C15H16F3NO4 (P-1) by r2SCAN+rVV10 => average Bader volume of C 8.5 Å3, average Bader volume of H 6.2 Å3, average Bader volume of O 15.0 Å3, average Bader volume of N 12.8 Å3, average Bader volume of F 15.6 Å3